| Crystal | Space group | Case | Theory | Remark | Result | lab value |
|---|---|---|---|---|---|---|
| TlPO2F2 | Cmcm, no. 63 | (100) surface | r²SCAN+rVV10 | perhaps lowered by a distortion | γ_surf 0.31 J m⁻² | - |
| Mo4RuPd3 | P4mm, no. 99 | - | PBEsol | - | elastic shear modulus 85 GPa; Young modulus 229 GPa | - |
| Sc2TeSe2 | C2, no. 5 | - | r²SCAN+rVV10 | - | magnetization M 0.00 μB per atom | - |
| thortveitite-type Mg2As2O7 | - | (110) surface | r²SCAN | - | valence band maximum below the vacuum level 7.99 eV | - |
| AgFeO3 | Pnma, no. 62 | - | r²SCAN+U | - | largest site-resolved magnetic moment 3.76 μB; magnetization 0.00 T; lowest energy among non-FM spin configurations, referenced to FM -198 meV per magnetic atom | - |
| Ba2Sc2(B2O5)(BO3)2 | P-1 | ion: Pb2+ | r²SCAN with spin-orbit coupling, ΔSCF | - | Stokes shift of the Pb²⁺ emission 1.55 eV | - |
| ilmenite-type LiTaO3 | - | (0001) surface | r²SCAN+rVV10 | - | valence band maximum below the vacuum level 6.98 eV | - |
| (NH4)3Zn5In2F15 | C2 | - | derived from HSE06, and from the study of self-trapping (r²SCAN, with the carrier's self-interaction removed), with any spin-orbit correction | - | calculated separation of the self-trapped hole level from the CBM (any SOC correction included in the gap) 1.38 eV | - |
| Ba2(PO4)Br | Pbcm, no. 57 | - | DD-RSH-CAM | - | calculated band gap energy E_g from DD-RSH-CAM 7.52 eV | - |
| LiMn2Si2Te6 | R3, no. 146 | - | r²SCAN | - | elastic shear modulus 19 GPa; Young modulus 47 GPa | - |
| Ni5AlP | P4/mmm, no. 123 | (001) surface, no spin | LDA | - | γ_surf 2.51 J m⁻² | - |
| Rb2Ba10Si4O19 | P4/m | - | r²SCAN | - | density 5.37 g/cm3; cohesive energy (E_coh) 5.69 eV/atom | - |
| CoAl | P213 | - | r²SCAN | - | largest site-resolved magnetic moment 1.06 μB; magnetization 0.00 T; magnitude of the spin polarisation P at the Fermi energy 0.00 %; lowest energy among non-FM spin configurations, referenced to FM -12 meV per magnetic atom | - |
| RbPb2I4Br | C2/m, no. 12 | - | HSE06 | - | calculated E_g 2.70 eV | - |
| Ir5Sn4I2 | P-3m1, no. 164 | - | r²SCAN | - | density 11.19 g/cm3; formation energy ΔE_cp relative to the most competing phases 175 meV/atom; cohesive energy (E_coh) 4.73 eV/atom; electronic DOS g(E_F) 0.69 per eV per atom | - |
| Sc3ZrTiN5 | I4mm | - | PBEsol | - | average volume per atom 10.9 Å^3/atom | - |
| Mg3Zn5Hf4O16 | P2, no. 3 | (010) surface | r²SCAN | - | γ_surf 1.49 J m⁻² | - |
| Al3Si2As3 | Pmn21 | - | HSE06 | - | calculated E_g 1.71 eV | - |
| RbLa3Hf4Sb2Te2O24 | P1, no. 1 | - | r²SCAN | - | incompressibility 146 GPa | - |
| Ce3Co11B4 | P6/mmm | - | r²SCAN | the magnetic order is undecided | largest site-resolved magnetic moment 1.92 μB; magnetization 0.40 T; magnitude of the spin polarisation P at the Fermi energy 51 % | saturation moment per atom 0.271 μB (20 K, neutron diffraction) |
| CsKAl6O4N4 | P-42_1m, no. 113 | - | r²SCAN+rVV10 | - | average volume per atom 13.2 Å^3/atom | - |
| VSiO3 | C2/c | - | r²SCAN | - | heat of formation -2.71 eV/atom | - |
| In32Sn8GeS31 | R3 | - | HSEsol | - | calculated E_g (direct) 1.84 eV; calculated energy gap including spin-orbit interaction 1.80 eV; density 5.03 g/cm3; formation energy ΔE_cp relative to the most competing phases 11 meV/atom | - |
| ThAl4C4 | I4/m, no. 87 | - | r²SCAN | - | heat of formation -0.34 eV/atom | - |
| TaW2Au | P4/nmm, no. 129 | (001) surface | r²SCAN | - | work function φ 5.00 eV | - |
| Ba3PbO | Imma, no. 74 | (121) surface | r²SCAN | on (121), N next to Ba, H to O | energy of dissociatively adsorbed NH3 with adjacent fragments, using the r²SCAN functional -0.80 eV | - |
| Zr2Si2SeS | P4mm, no. 99 | - | r²SCAN | - | density 5.40 g/cm3; formation energy ΔE_cp relative to the most competing phases 10 meV/atom; cohesive energy (E_coh) 5.64 eV/atom; electronic DOS g(E_F) 0.10 per eV per atom | - |
| AgIn5Se8 | F-43m, no. 216 | - | r²SCAN+rVV10 | - | heat of formation -0.63 eV/atom | - |
| K3LuF6 | Ia-3, no. 206 | - | r²SCAN+rVV10 | - | elastic shear modulus 13 GPa; Young modulus 34 GPa | - |
| CsSc8Te10 | P-3, no. 147 | - | r²SCAN | - | heat of formation -1.42 eV/atom | - |
| Sc2TiO5 | Cmc2_1, no. 36 | (110) surface | r²SCAN | - | valence band maximum below the vacuum level 6.41 eV | - |
| MgCr5S8 | I-4m2, no. 119 | - | r²SCAN | - | largest site-resolved magnetic moment 3.26 μB; magnetization 0.72 T; lowest energy among non-FM spin configurations, referenced to FM 8 meV per magnetic atom | - |